Computed values

PBEsol ΔSCF on r2SCAN+rVV10 geometries predicts that a Si atom (in C6H18Cl2GeSbSi2; bonded to 3 C and Sb; one of 2 alike) of the adsorbed product of the step O-GeCl3* + Sb(SiMe3)3 → O-GeCl2(Sb(SiMe3)2)* + SiMe3Cl (earlier: GeCl4 binds at O-H and loses Cl as HCl) on (101) surface of α-cristobalite SiO<sub>2</sub> with a single-silanol density of 4.9 nm⁻² (coverage 0.61 per nm²) (remark: not checked against measurements; the product may have lower forms; less sure, as electrons probably drifted into a level that the hole pulls down) has a core-level Si 2p3/2 binding-energy shift (relative to Si bonded to 3 C and Sb in gaseous Sb(SiMe3)3) of 0.32 eV.
HSE06 ΔSCF on r2SCAN+rVV10 geometries predicts that a Si atom (in H8NSi3; bonded to 3 H and N; one of 2 alike) of reacted trisilylamine (split into FH8NSi3 (with F from the slab, with no bond to the surface) and H (on Si)) on Si(100)-(2×1):F with F–Si–Si–F dimers (coverage 0.85 per nm²) (remark: not checked against measurements; other products may be lower) has a Si 2p3/2 core-level shift with respect to gaseous SiH<sub>3</sub>(NSi<sub>2</sub>H<sub>6</sub>) (its Si bound to 3 H and N) of -0.27 eV.